baddeleyite-type HfO$_{2}$, pair made of a N atom occupying an O lattice site and a Zr atom occupying a Hf lattice site, charge -1, on the O site with 4 Hf at 2.14 to 2.25 Å, atom: N with 3 Hf at 2.10 to 2.16 Å, 1 Zr at 2.17 Å and 4 O at 2.58 to 2.70 Å, part of the defect by DFT-r2SCAN → QTAIM atomic charge of N in the ground state -1.69 e
bare AlN(10$\bar{1}$0) surface, N atom (in C4H12N2Sn; bonded to 2 C and Sn) of reacted Sn(NMe2)4 (split into C4H12N2Sn (on Al and N), C2H6N (on Al and N) and C2H6N (on Al)), adsorbate coverage of 0.59 per nm² by r2SCAN on r2SCAN+rVV10 geometries (remark: other products may be lower) → Q$_{Bader}$ of N (ground state) -1.29 e, Bader charge on N in the core-hole state, including the charge of the hole -1.20 e, Bader electrons gained by the adsorbate upon core-hole creation (overestimates the charge transfer) 0.19